Relaxed structures from a DFT study of the gas-phase ligand exchange RuF5 + GeH4 → RuHF4 + GeH3F

They can include metastable forms and fragments. Learned potentials proposed many of the starting structures.

The products' complex (5 F, 1 Ge, 4 H and 1 Ru atoms, quartet), relaxed in ωB97X-D3(BJ):
11
pbc="F F F"
Ru -1.184 -0.002 0.87
F -0.209 1.305 1.721
F -0.051 0.531 -1.048
F -2.525 1.196 0.539
F 0.228 -1.176 1.112
F -2.104 -1.306 -0.031
Ge 1.664 0.036 -1.294
H 2.043 0.832 -2.542
H 2.377 0.484 -0.025
H 1.597 -1.47 -1.514
H -1.836 -0.429 2.211

The reactants' complex (5 F, 1 Ge, 4 H and 1 Ru atoms, quartet), relaxed in ωB97X-D3(BJ):
11
pbc="F F F"
Ru -0.819 0.518 0.794
F 0.121 1.72 -0.258
F -1.745 1.799 1.669
F 0.579 0.51 1.988
F -1.606 -0.865 1.7
F -2.053 0.342 -0.556
Ge 1.186 -0.763 -1.15
H 0.518 -0.127 -2.356
H 0.043 -0.871 -0.013
H 1.437 -2.265 -1.295
H 2.339 0.001 -0.522
